Computed values

We ran transition-state theory on r2SCAN+rVV10 on the reaction Sn (adatom) + Ga (top layer) → Sn (top layer) + Ga (adatom) (an adatom's exchange into the top layer) on clean GaAs(110) surface (in-plane supercell area 1.35 nm²) (remark: not checked against measurements) and found that its log10 k (k in s⁻¹) at 400 °C is 3.8, its log10 k (k in s⁻¹) at 550 °C is 5.5 and its log10 k (k in s⁻¹) at 700 °C is 6.7.
We ran HSE06-D3//r2SCAN+rVV10 on GeCl4 adsorption on Si(100)-2×1 with a single H on each atom of every dimer (adsorbed without dissociation, 0.85/nm²) (remark: not checked against measurements; at best metastable, as a reacted form is lower in r2SCAN+rVV10) and found that its adsorption energy E_ads (negative = exothermic) is -0.49 eV.
We ran DD-PBE0 on HSE06 geometries on interstitial carbon in monoclinic HfO2 (charge -1, spin 1/2, about C1 symmetry, nucleus: C with 1 O at 1.43 Å and 3 Hf at 2.17 to 2.51 Å, part of the defect and with the most spin) (remark: this charge is never the stable one) and found that its ¹³C Fermi contact term a is 40.5 MHz, its dipolar ¹³C hyperfine coupling constant T (A∥ = a_iso + 2T) is 56.1 MHz and its ∫(ρ↑ − ρ↓) dV over the atom's Voronoi cell is 0.592 electrons.
When a 2-atom Ag cluster on Ta(110) (lowest form found, unreacted with the surface) is calculated with RPBE (remark: the same calculation in r2SCAN+rVV10 missed its lab check), the energy gain per atom on clustering of isolated adatoms (positive if clustering is favourable) is -0.03 eV, the reaction energy for cluster(N) → cluster(N−1) + isolated adatom, all adsorbed is -0.06 eV, the E/atom above the bulk metal is -0.54 eV and the average binding energy per atom of the supported cluster, free-atom reference (positive = bound) is 2.56 eV.
When a surface Ti atom (bonded to H and 5 N; 0.1 Å above the adsorbate-free surface's top heavy atom) beside adsorbed atomic H on clean TiN(100) (adsorbed at an areal density of 0.86/nm²) is calculated with r2SCAN ΔSCF on r2SCAN+rVV10 geometries (remark: its lab check passed, but had no case like this; its calibration, in a metal, may not carry over), the Ti 2p3/2 binding energy (referenced to the Fermi level, calibrated to one measured line) is 455.01 eV.
When aqueous Si–N cleavage in a silicon nitride cluster model (ring SiF2NH(SiH2NH)2, site SiF2-NH, etching species OH⁻) (3 additional explicit H₂O, etchant at 1 mol L⁻¹, associative reaction path) is calculated with LC-ωPBE-D3(BJ)/SMD//B3LYP-D4 (remark: this method missed its lab check; the change with temperature is unreliable; ωB97M-V's Si-N barriers are far below those from measured etch rates), the per-bond log10 TST rate (rate in s⁻¹) for 1 M etchant at T = 80 °C is 2.0.
We ran r2SCAN-D4//ωB97X-D3(BJ) on gaseous Rh(SiH3)Cl2 and found that its ΔEST (singlet minus triplet) is 27.0 kJ/mol.
We ran DFT-r2SCAN on HfO2 (polar orthorhombic, Pca2_1) co-doped with Gd on 3.12% and Sc on 3.12% of cation sites, with charge-compensating vacancies on 1.56% of the O sublattice (0 GPa, Hf30GdScO63 quasirandom supercell, single configuration) (remark: not checked against measurements) and found that its bulk modulus (Voigt–Reuss–Hill average) is 215 GPa and its shear modulus G (VRH) is 109 GPa.